Simulation summary

1. gaseous SiCl2(NEt2), name: dichloro(diethylamido)silicon: binary-encounter-Bethe (BEB) theory on G0W0 levels//ωB97X-D3(BJ) (remark: not checked against measurements) electron-impact ionization rate coefficient (Maxwellian electrons, kT = 2 eV) 6.3e-16 m³/s, electron-impact ionization rate coefficient (Maxwellian electrons, kT = 3 eV) 4.9e-15 m³/s, electron-impact ionization rate coefficient (Maxwellian electrons, kT = 5 eV) 3.2e-14 m³/s, electron-impact ionization rate coefficient (Maxwellian electrons, kT = 10 eV) 1.7e-13 m³/s
2. gaseous SiH3(NHMe), name: (methylamino)silane: binary-encounter-Bethe (BEB) theory on G0W0 levels//ωB97X-D3(BJ) (remark: not checked against measurements) electron-impact ionization rate coefficient (Maxwellian electrons, kT = 2 eV) 2.4e-16 m³/s, electron-impact ionization rate coefficient (Maxwellian electrons, kT = 3 eV) 2e-15 m³/s, electron-impact ionization rate coefficient (Maxwellian electrons, kT = 5 eV) 1.3e-14 m³/s, electron-impact ionization rate coefficient (Maxwellian electrons, kT = 10 eV) 7.1e-14 m³/s
3. gaseous CHI3, name: triiodomethane: binary-encounter-Bethe (BEB) theory on G0W0 levels//ωB97X-D3(BJ) (remark: not checked against measurements) electron-impact ionization rate coefficient (Maxwellian electrons, kT = 2 eV) 1.1e-15 m³/s, electron-impact ionization rate coefficient (Maxwellian electrons, kT = 3 eV) 7.5e-15 m³/s, electron-impact ionization rate coefficient (Maxwellian electrons, kT = 5 eV) 4.1e-14 m³/s, electron-impact ionization rate coefficient (Maxwellian electrons, kT = 10 eV) 1.7e-13 m³/s
4. gaseous SePh2, name: diphenylselenium: binary-encounter-Bethe (BEB) theory on G0W0 levels//ωB97X-D3(BJ) (remark: not checked against measurements) electron-impact ionization rate coefficient (Maxwellian electrons, kT = 2 eV) 1.5e-15 m³/s, electron-impact ionization rate coefficient (Maxwellian electrons, kT = 3 eV) 9.9e-15 m³/s, electron-impact ionization rate coefficient (Maxwellian electrons, kT = 5 eV) 5.4e-14 m³/s, electron-impact ionization rate coefficient (Maxwellian electrons, kT = 10 eV) 2.5e-13 m³/s
5. gaseous Si2F6, name: hexafluorodisilane: binary-encounter-Bethe (BEB) theory on G0W0 levels//ωB97X-D3(BJ) (remark: not checked against measurements) electron-impact ionization rate coefficient (Maxwellian electrons, kT = 2 eV) 2.2e-17 m³/s, electron-impact ionization rate coefficient (Maxwellian electrons, kT = 3 eV) 3.9e-16 m³/s, electron-impact ionization rate coefficient (Maxwellian electrons, kT = 5 eV) 4.9e-15 m³/s, electron-impact ionization rate coefficient (Maxwellian electrons, kT = 10 eV) 4.2e-14 m³/s
6. gaseous Ni(C2H4)(CO)3, name: tricarbonyl(ethylene)nickel: binary-encounter-Bethe (BEB) theory on G0W0 levels//ωB97X-D3(BJ) (remark: not checked against measurements) electron-impact ionization rate coefficient (Maxwellian electrons, kT = 2 eV) 5.5e-16 m³/s, electron-impact ionization rate coefficient (Maxwellian electrons, kT = 3 eV) 3.5e-15 m³/s, electron-impact ionization rate coefficient (Maxwellian electrons, kT = 5 eV) 2.1e-14 m³/s, electron-impact ionization rate coefficient (Maxwellian electrons, kT = 10 eV) 1.1e-13 m³/s
7. gaseous CrO2(OH)2, name: dihydroxodioxochromium: binary-encounter-Bethe (BEB) theory on G0W0 levels//ωB97X-D3(BJ) (remark: not checked against measurements) electron-impact ionization rate coefficient (Maxwellian electrons, kT = 2 eV) 8.7e-17 m³/s, electron-impact ionization rate coefficient (Maxwellian electrons, kT = 3 eV) 1e-15 m³/s, electron-impact ionization rate coefficient (Maxwellian electrons, kT = 5 eV) 8.7e-15 m³/s, electron-impact ionization rate coefficient (Maxwellian electrons, kT = 10 eV) 5.5e-14 m³/s
8. gaseous In(allyl), name: (allyl)indium: binary-encounter-Bethe (BEB) theory on G0W0 levels//ωB97X-D3(BJ) (remark: not checked against measurements; a structure keeps a stray imaginary mode) electron-impact ionization rate coefficient (Maxwellian electrons, kT = 2 eV) 1.1e-15 m³/s, electron-impact ionization rate coefficient (Maxwellian electrons, kT = 3 eV) 5.7e-15 m³/s, electron-impact ionization rate coefficient (Maxwellian electrons, kT = 5 eV) 2.7e-14 m³/s, electron-impact ionization rate coefficient (Maxwellian electrons, kT = 10 eV) 1.1e-13 m³/s
9. gaseous TaClBr4, name: tetrabromochlorotantalum: binary-encounter-Bethe (BEB) theory on G0W0 levels//ωB97X-D3(BJ) (remark: not checked against measurements) electron-impact ionization rate coefficient (Maxwellian electrons, kT = 2 eV) 7.1e-16 m³/s, electron-impact ionization rate coefficient (Maxwellian electrons, kT = 3 eV) 6.2e-15 m³/s, electron-impact ionization rate coefficient (Maxwellian electrons, kT = 5 eV) 4e-14 m³/s, electron-impact ionization rate coefficient (Maxwellian electrons, kT = 10 eV) 2e-13 m³/s
10. gaseous HfCl(OEt), name: chloro(ethoxo)hafnium: binary-encounter-Bethe (BEB) theory on G0W0 levels//ωB97X-D3(BJ) (remark: not checked against measurements; the spin-orbit correction may lower a closed shell slightly too much) electron-impact ionization rate coefficient (Maxwellian electrons, kT = 2 eV) 1.4e-15 m³/s, electron-impact ionization rate coefficient (Maxwellian electrons, kT = 3 eV) 6.9e-15 m³/s, electron-impact ionization rate coefficient (Maxwellian electrons, kT = 5 eV) 3.2e-14 m³/s, electron-impact ionization rate coefficient (Maxwellian electrons, kT = 10 eV) 1.4e-13 m³/s
11. gaseous AlCl3(OH2), name: aquatrichloroaluminium: binary-encounter-Bethe (BEB) theory on G0W0 levels//ωB97X-D3(BJ) (remark: not checked against measurements) electron-impact ionization rate coefficient (Maxwellian electrons, kT = 2 eV) 2.7e-16 m³/s, electron-impact ionization rate coefficient (Maxwellian electrons, kT = 3 eV) 2.7e-15 m³/s, electron-impact ionization rate coefficient (Maxwellian electrons, kT = 5 eV) 2e-14 m³/s, electron-impact ionization rate coefficient (Maxwellian electrons, kT = 10 eV) 1.1e-13 m³/s
12. gaseous FeCpCl(CO), name: carbonylchloro(cyclopentadienyl)iron: binary-encounter-Bethe (BEB) theory on G0W0 levels//ωB97X-D3(BJ) (remark: not checked against measurements; a ground state's spin is unsure) electron-impact ionization rate coefficient (Maxwellian electrons, kT = 2 eV) 6.7e-16 m³/s, electron-impact ionization rate coefficient (Maxwellian electrons, kT = 3 eV) 4.8e-15 m³/s, electron-impact ionization rate coefficient (Maxwellian electrons, kT = 5 eV) 2.8e-14 m³/s, electron-impact ionization rate coefficient (Maxwellian electrons, kT = 10 eV) 1.4e-13 m³/s